- TaCr2CN2 [P3m1, trigonal]: PET-OMat-S (machine-learned potential) mean atomic volume 9.2 Å³/atom
- Cu2AuGaSe4 [I-42m, tetragonal]: PET-MAD-S 1.6 (machine-learned potential) lowest q = 0 optical phonon frequency ν_opt (minus sign if imaginary) 47.91 1/cm
- Sn2PtTe6 [P-3m1], -3.6% biaxial strain in the (10-10) plane: r2SCAN+rVV10 lattice constant c 17.58 angstrom, density 7.786 g/cm^3, mean nearest-neighbor separation 2.859 angstrom, shortest Te–neighbor distance in the first coordination shell 2.690 angstrom, distance from Te to its farthest first-shell neighbor 3.507 angstrom, εzz (z normal to the (10-10) plane) 2.825 %
- PF3 [Ama2]: GW (G₀W₀@r2SCAN) strong optical absorption onset E_onset at 10 μm⁻¹ 10.62 eV, imaginary part of the refractive index at 589 nm 0.000